First-principles data

* GeAl2O4 (Ama2): HSE06 computed bandgap 5.32 eV
* ordered Ge$_{0.5}$Si$_{0.5}$O$_2$ (Cmmm): r2SCANh computed bandgap 4.99 eV
* HfPt2Ni (I4/mmm): r²SCAN formation energy from the elements -0.91 eV/atom
* ZrPdSi (F-43m): PBEsol computed bandgap 0.79 eV